Calculated properties

When out-diffusion of F at Si-terminated C49-TiSi2(021) (axes a < c < b, 1.2 F atoms/nm², from its most stable site 2.37 to 4.73 Å deep to that up to 2.37 Å deep) is calculated with BEEF-vdW + harmonic transition-state theory on rescaled rev-vdW-DF2 geometries and vibrations (remark: not checked against measurements; the real surface would probably be partly covered by its own adatoms; metastable, as a structure with a displaced host atom lies lower; a lower route may have been missed; almost no barrier, so only a formal rate), the log10 of the rate constant in s⁻¹ (200 °C) is 12.8, the log10 of the rate constant in s⁻¹ (300 °C) is 12.8 and the log10 of the rate constant in s⁻¹ (400 °C) is 12.9.
When the reaction La-O + CH3OH → La-OCH3 + H-O of one molecule with one La-O bond in LaAlO3 in the amorphous state (at one 2.33 Å bond picked as typical, with the attacked La bonded to 7 O, and the leaving O to 1 Al and 2 La at angles of 98° and 131° to the bond) is calculated with transition-state theory on r²SCAN+rVV10 (remark: not checked against measurements; a learned potential made the glass; other bonds change too; the search is unsure in glasses with a metal; the attacked bond doesn't fully break; a higher saddle may lie on the way; no tunnelling or back reaction), the log10 of the rate constant in s⁻¹ (once the molecule is beside the bond, 400 °C) is 6.3 and the log10 of the rate constant in s⁻¹ (once the molecule is beside the bond, 900 °C) is 9.1.
When chlorine in-diffusion at Mo(111) (1.9 Cl atoms/nm², from its most stable site on the surface to that 2.15 to 4.3 Å deep) is calculated with BEEF-vdW + harmonic transition-state theory on rescaled rev-vdW-DF2 geometries and vibrations (remark: not checked against measurements; the saddle leads to a state with a displaced host atom), the log10 of the rate constant in s⁻¹ (200 °C) is -81.3, the log10 of the rate constant in s⁻¹ (300 °C) is -65.1 and the log10 of the rate constant in s⁻¹ (400 °C) is -53.8.
We ran r²SCAN+rVV10 + harmonic transition-state theory on rescaled rev-vdW-DF2 geometries and vibrations on inward diffusion of H at the Al-terminated θ-CuAl2(001) surface (1.4 H atoms/nm², from its most stable site up to 2.15 Å deep to that 2.15 to 5 Å deep, no tunneling) (remark: not checked against measurements) and found that its log10 of the rate constant in s⁻¹ (200 °C) is 10.1, its log10 of the rate constant in s⁻¹ (300 °C) is 10.7 and its log10 of the rate constant in s⁻¹ (400 °C) is 11.1.
When outward migration of nitrogen at the Ni/Si-terminated (010) surface of NiSi (axes b < a < c, the most weakly bound atom of an adsorbed layer of 5.2 N atoms/nm² (3 per cell), with the others left on the surface, from its most stable site up to 2.15 Å deep to that on the surface) is calculated with RPBE + harmonic transition-state theory on rescaled rev-vdW-DF2 geometries and vibrations (remark: not checked against measurements), the log10 of the rate constant in s⁻¹ (200 °C) is 11.6, the log10 of the rate constant in s⁻¹ (300 °C) is 11.9 and the log10 of the rate constant in s⁻¹ (400 °C) is 12.1.
When the reaction Si-H + HCl → Si-Cl + H2 of one molecule with one Si-H bond in hydrogenated amorphous Si network (H12Si108) in which 10% of the atoms are H (at one 1.5 Å bond picked as typical, with the attacked Si bonded to H at 1.50, Si at 2.38, Si at 2.39 and Si at 2.41 Å, and the leaving H to 1 Si) is calculated with transition-state theory on r²SCAN+rVV10 (remark: not checked against measurements; a learned potential made the glass; may be several orders of magnitude too high; no tunnelling or back reaction), the log10 of the rate constant in s⁻¹ (once the molecule is beside the bond, 25 °C) is 6.2.
We ran r²SCAN+rVV10 + harmonic transition-state theory on rescaled rev-vdW-DF2 geometries and vibrations on hydrogen in-diffusion at Ru(10-11) (the most weakly bound atom of an adsorbed layer of 10.6 H atoms/nm² (7 per cell), with the others left on the surface, from its most stable site on the surface to that up to 2.15 Å deep, no tunneling) (remark: not checked against measurements; the saddle leads to a state with another adatom moved) and found that its log10 of the rate constant in s⁻¹ (200 °C) is -1.9, its log10 of the rate constant in s⁻¹ (300 °C) is 0.7 and its log10 of the rate constant in s⁻¹ (400 °C) is 2.6.
When the reaction Sr-O + NH3 → Sr-NH2 + H-O of one molecule with one Sr-O bond in SrTiO3 in the amorphous state (at one 2.41 Å bond picked for a low transition state, with the attacked Sr bonded to 7 O, and the leaving O to 2 Ti and 1 Sr at angles of 106° and 159° to the bond) is calculated with transition-state theory on r²SCAN+rVV10 (remark: not checked against measurements; a learned potential made the glass; other bonds change too; may be several orders of magnitude too high; the search is unsure in glasses with a metal; includes the molecule's move from another atom, where it may react more easily; rough, as the saddle's unstable mode wasn't resolved; the attacked bond doesn't fully break; no tunnelling or back reaction), the log10 of the rate constant in s⁻¹ (once the molecule is beside the bond, 25 °C) is 1.8.